DFT results

We ran derived from HSE06, and from the study of doping limits (r²SCAN, against HSE06's band edges) on NaMg<sub>3</sub>Ga<sub>3</sub>Te<sub>8</sub> (space group P-4, no. 81) and found that its doping-limit window width is 0.67 eV.
We ran derived from HSE06, and from the study of doping limits (r²SCAN, against HSE06's band edges) on Sc<sub>4</sub>SeS<sub>5</sub> (space group C2/m, no. 12) and found that its doping-limit window width is 1.11 eV.
When Zn<sub>3</sub>InAl<sub>5</sub>Se<sub>12</sub> (space group C2, no. 5) is calculated with derived from HSE06, and from the study of doping limits (r²SCAN+rVV10, against HSE06's band edges), the doping-limit window width is 0.47 eV.
When LiP<sub>3</sub>H<sub>2</sub> (space group Pna2<sub>1</sub>, no. 33) is calculated with derived from HSE06, and from the study of doping limits (r²SCAN, against HSE06's band edges), the doping-limit window width is 1.52 eV.
We ran derived from HSE06, and from the study of doping limits (r²SCAN+rVV10, against HSE06's band edges) on Li<sub>2</sub>InGaSi<sub>2</sub>Te<sub>2</sub>Se<sub>6</sub> (space group P1, no. 1) and found that its doping-limit window width is 0.71 eV.
We ran derived from HSE06, and from the study of doping limits (r²SCAN, against HSE06's band edges) on Li4Mg2GeSi3Te4S8 (space group P1) and found that its doping-limit window width is 0.52 eV.
We ran derived from HSE06, and from the study of doping limits (r²SCAN, against HSE06's band edges) on Zn4PS2Br (space group I-4) and found that its doping-limit window width is 0.54 eV.
We ran derived from HSE06, and from the study of doping limits (r²SCAN, against HSE06's band edges) on Cu<sub>2</sub>CdAl<sub>3</sub>PS<sub>5</sub> (space group P-4, no. 81) and found that its doping-limit window width is 0.40 eV.
When defect chalcopyrite ZnGa<sub>2</sub>Se<sub>4</sub> (space group I-4, no. 82) is calculated with derived from HSE06, and from the study of doping limits (r²SCAN+rVV10, against HSE06's band edges), the doping-limit window width is 1.41 eV.
We ran derived from HSE06, and from the study of doping limits (r²SCAN, against HSE06's band edges) on Na<sub>2</sub>Mg<sub>5</sub>Al<sub>4</sub>P<sub>8</sub> (space group P1, no. 1) and found that its doping-limit window width is -0.77 eV.
We ran derived from HSE06, and from the study of doping limits (r²SCAN+rVV10, against HSE06's band edges) on CuAsO<sub>2</sub> (space group Pbcm, no. 57) and found that its doping-limit window width is 1.01 eV.
When AgZn<sub>3</sub>AlTeS<sub>4</sub> (space group P1, no. 1) is calculated with derived from HSE06, and from the study of doping limits (r²SCAN, against HSE06's band edges), the doping-limit window width is 0.81 eV.
We ran derived from HSE06, and from the study of doping limits (r²SCAN+rVV10, against HSE06's band edges) on LiZn2InTe4 (space group I-42m) and found that its doping-limit window width is 0.89 eV.
We ran derived from HSE06, and from the study of doping limits (r²SCAN+rVV10, against HSE06's band edges) on LiAl2SbTe2 (space group I-4m2) and found that its doping-limit window width is 1.31 eV.
When Zn2PtO4 (space group Cmm2) is calculated with derived from HSE06, and from the study of doping limits (r²SCAN, against HSE06's band edges), the doping-limit window width is 1.34 eV.
We ran derived from HSE06, and from the study of doping limits (r²SCAN+rVV10, against HSE06's band edges) on Mg<sub>5</sub>InAl<sub>9</sub>Te<sub>20</sub> (space group I-4, no. 82) and found that its doping-limit window width is 0.93 eV.
We ran derived from HSE06, and from the study of doping limits (r²SCAN+rVV10, against HSE06's band edges) on ZnTiN<sub>2</sub> (space group P3m1, no. 156) and found that its doping-limit window width is 0.61 eV.
We ran derived from HSE06, and from the study of doping limits (r²SCAN, against HSE06's band edges) on AgMg<sub>2</sub>GaSe<sub>4</sub> (space group Pmn2<sub>1</sub>, no. 31) and found that its doping-limit window width is 1.30 eV.
When Li<sub>2</sub>SiTeS<sub>2</sub> (space group Cmc2<sub>1</sub>, no. 36) is calculated with derived from HSE06, and from the study of doping limits (r²SCAN, against HSE06's band edges), the doping-limit window width is 1.77 eV.
When Li<sub>3</sub>YN<sub>2</sub> (space group Ia-3, no. 206) is calculated with derived from HSE06, and from the study of doping limits (r²SCAN, against HSE06's band edges), the doping-limit window width is 1.95 eV.
We ran derived from HSE06, and from the study of doping limits (r²SCAN+rVV10, against HSE06's band edges) on Ga<sub>10</sub>Se<sub>13</sub> (space group R3, no. 146) and found that its doping-limit window width is 0.67 eV.
We ran derived from HSE06, and from the study of doping limits (r²SCAN, against HSE06's band edges) on MgSi<sub>2</sub>B<sub>12</sub> (space group C2/m, no. 12) and found that its doping-limit window width is 1.90 eV.
When Zn<sub>4</sub>PS<sub>2</sub>I (space group I-4, no. 82) is calculated with derived from HSE06, and from the study of doping limits (r²SCAN, against HSE06's band edges), the doping-limit window width is 0.56 eV.
When defect chalcopyrite ZnAl<sub>2</sub>Te<sub>4</sub> is calculated with derived from HSE06, and from the study of doping limits (r²SCAN, against HSE06's band edges), the doping-limit window width is 1.36 eV.
When Ba2SmGaS5 (space group Ima2) is calculated with derived from HSE06, and from the study of doping limits (r²SCAN, against HSE06's band edges), the doping-limit window width is 0.91 eV.
We ran derived from HSE06, and from the study of doping limits (r²SCAN, against HSE06's band edges) on AgZn<sub>2</sub>InS<sub>4</sub> (space group I-4, no. 82) and found that its doping-limit window width is 1.25 eV.
We ran derived from HSE06, and from the study of doping limits (r²SCAN, against HSE06's band edges) on Li2Mg2SiTeS4 (space group Imm2) and found that its doping-limit window width is 1.26 eV.
When Mg4SbTe2Br (space group I-42m) is calculated with derived from HSE06, and from the study of doping limits (r²SCAN+rVV10, against HSE06's band edges), the doping-limit window width is 0.36 eV.
When Mg2HgZn2Se5 (space group I-4m2) is calculated with derived from HSE06, and from the study of doping limits (r²SCAN+rVV10, against HSE06's band edges), the doping-limit window width is 1.74 eV.
We ran derived from HSE06, and from the study of doping limits (r²SCAN, against HSE06's band edges) on ZnAl4P2Se4 (space group C222) and found that its doping-limit window width is 1.50 eV.
When Ga<sub>3</sub>AsS<sub>3</sub> (space group Cc, no. 9) is calculated with derived from HSE06, and from the study of doping limits (r²SCAN+rVV10, against HSE06's band edges), the doping-limit window width is 1.30 eV.
We ran derived from HSE06, and from the study of doping limits (r²SCAN+rVV10, against HSE06's band edges) on KAl<sub>5</sub>Sb<sub>4</sub>Te<sub>2</sub> (space group I-4m2, no. 119) and found that its doping-limit window width is 1.67 eV.